First-principles data

* C2H4 on Si(111) terminated by one CH3 group per surface Si atom, coverage 0.87 per nm², reacted: C3H7 (with CH3 from the surface, on Si): ωB97M-V//r2SCAN+rVV10 (remark: not checked against measurements; other products may be lower) energy change on reactive adsorption of the gas-phase molecule (negative if exothermic) -0.88 eV
* HCl adsorbed at the bare (110) facet of InP, coverage 0.68 per nm², reacted: split into Cl (on In) and H (on P), 1 Cl-H bond opened: HSE06-D3//r2SCAN+rVV10 (remark: the same calculation in r2SCAN+rVV10 missed its lab check; other products may be lower) energy change on reactive adsorption of the gas-phase molecule (negative if exothermic) -1.40 eV
* HBr adsorbed on amorphous HfO2 with 6.7 OH per nm², coverage 0.84 per nm², reacted: split into Br (unbound) and H (on O), 1 Br-H bond opened: r2SCAN+rVV10 (remark: not checked against measurements; one small patch, and a learned potential made the glass; other products may be lower) energy change on reactive adsorption of the gas-phase molecule (negative if exothermic) -1.47 eV
* Ta(NMe2)5 adsorbed on bare β-Ga2O3(010), coverage 0.73 per nm², reacted: split into TaC8H24N4 (on Ga and O) and C2H6N (on Ga), 1 Ta-N bond opened: ωB97M-V//r2SCAN+rVV10 (remark: not checked against measurements; the surface is metastable, as it has a lower form; other products may be lower) energy change on reactive adsorption of the gas-phase molecule (negative if exothermic) -5.86 eV
* ZrCl4 adsorbed on bare rutile SnO2(110), coverage 0.78 per nm², reacted: split into ZrCl3 (on O and Sn) and Cl (on Sn), 1 Zr-Cl bond opened: HSE06-D3//r2SCAN+rVV10 (remark: not checked against measurements; depends on the slab's thickness; other products may be lower) energy change on reactive adsorption of the gas-phase molecule (negative if exothermic) -4.45 eV
* phenol adsorbed on hydroxylated monoclinic ZrO2(-111), with 4.5 bridging OH per nm², coverage 0.75 per nm², reacted: split into C6H5O (on Zr) and H (on O), 1 O-H bond opened: r2SCAN+rVV10 (remark: not checked against measurements; other products may be lower) energy change on reactive adsorption of the gas-phase molecule (negative if exothermic) -1.87 eV
* SiH2 on Si0.5Ge0.5(100)-(2×1):H, one H on every dimer atom, coverage 0.82 per nm², reacted: its Si on 1 Ge and 1 Si, inserted into a surface bond, and in the surface 1 Ge-Si bond opened: ωB97M-V//r2SCAN+rVV10 (remark: not checked against measurements; one random arrangement of the alloy) energy change on reactive adsorption of the gas-phase molecule (negative if exothermic) -2.97 eV
* NbCl5 adsorbed on bare RuAl(110), coverage 1.00 per nm², reacted: split into NbCl3 (on Al and Ru) and 2 × Cl (on Al and Ru), 2 Nb-Cl bonds opened: rev-vdW-DF2 (remark: the same calculation in r2SCAN+rVV10 missed its lab check; other products may be lower) energy change on reactive adsorption of the gas-phase molecule (negative if exothermic) -4.27 eV
* Si2Cl6 adsorbed on hydroxylated hexagonal La2O3(0001) with 10.0 OH per nm², coverage 0.83 per nm², reacted: split into Si2Cl5 (on O) and Cl (on La), 1 Si-Cl bond opened: rev-vdW-DF2//r2SCAN+rVV10 (remark: not checked against measurements; one of several forms of this termination; the surface is metastable, as it has a lower form; other products may be lower) energy change on reactive adsorption of the gas-phase molecule (negative if exothermic) -2.90 eV
* CF2/C54-TiSi2(001), clean surface, coverage 0.64 per nm², reacted: split into CF (on Si and Ti) and F (on Ti), 1 C-F bond opened: optB88-vdW (remark: not checked against measurements; the thin slab distorts; the surface is metastable, as it has a lower form; other products may be lower) energy change on reactive adsorption of the gas-phase molecule (negative if exothermic) -5.32 eV
* CF2 adsorbed on Ru(0001) precovered with 1 ML H in fcc hollows, coverage 0.99 per nm², reacted: CHF2 (with H from the surface, on Ru): vdW-DF2 (remark: not checked against measurements; other products may be lower) energy change on reactive adsorption of the gas-phase molecule (negative if exothermic) -1.77 eV
* Hf(NEt2)4 adsorbed on α-cristobalite SiO2(101) with 4.9 single silanols per nm², coverage 0.61 per nm², reacted: HfC16H41N4 (with H from the surface, on O): r2SCAN+rVV10 (remark: this method missed its lab check; other products may be lower) energy change on reactive adsorption of the gas-phase molecule (negative if exothermic) -1.95 eV
* PCl3 on the bare iridium (111) surface, coverage 0.98 per nm², reacted: split into PCl (on Ir) and 2 × Cl (on Ir), 2 P-Cl bonds opened: rev-vdW-DF2 (remark: the same calculation in r2SCAN+rVV10 missed its lab check; other products may be lower) energy change on reactive adsorption of the gas-phase molecule (negative if exothermic) -3.67 eV
* HBr on the bare molybdenum (110) surface, coverage 0.89 per nm², reacted: split into Br (on Mo) and H (on Mo), 1 Br-H bond opened: RPBE (remark: the same calculation in r2SCAN+rVV10 missed its lab check; other products may be lower) energy change on reactive adsorption of the gas-phase molecule (negative if exothermic) -2.49 eV
* CF2 on the bare aluminum (111) surface, coverage 0.91 per nm², reacted: split into CF (on Al) and F (on Al), 1 C-F bond opened: vdW-DF2 (remark: the same calculation in r2SCAN+rVV10 missed its lab check; the product may have another structure in this method; other products may be lower) energy change on reactive adsorption of the gas-phase molecule (negative if exothermic) -3.97 eV
* SiMeCl3 adsorbed on bare CoSi2(111), ending in a Si-Co-Si trilayer, coverage 0.91 per nm², reacted: split into SiCH3Cl2 (on Co and Si) and Cl (on Co and Si), 1 Si-Cl bond opened: r2SCAN+rVV10 (remark: not checked against measurements; other products may be lower) energy change on reactive adsorption of the gas-phase molecule (negative if exothermic) -1.40 eV